Calculated properties

Task: estimate the r²SCAN result for the (130) surface of Sc7GeS5 (Cmcm) (ending in ScGe over 2 Sc and 2 S).
Answer: surface energy 0.8 J/m²

Task: estimate the r²SCAN result for O4 V1 W1(100) surface (Cmmm, no. 65) (outermost layer O, subsurface VWO2).
Answer: surface energy 1.0 J/m²

Q: What does r²SCAN give for vanadium diarsenide(001) surface (C2/m, no. 12) (outermost layer As, subsurface V)?
A: The surface energy is 1.5 J/m².

Task: estimate the r²SCAN result for Ca1 Zn5(10-10) surface (P6/mmm, no. 191) (outermost layer a half-occupied layer of CaZn, subsurface Zn).
Answer: surface energy 1.2 J/m²